DFT results

According to PBEsol, one Pt adatom on strained Ti(0001) (ε$_{xx}$ = ε$_{yy}$ = +3%) has a distance to the nearest Ti atom (at its lowest site) of 2.45 Å, a height above the clean surface's outermost atom (at its lowest site) of 1.71 Å and a magnitude of its Hirshfeld spin moment (at its lowest site) of 0.00 μB.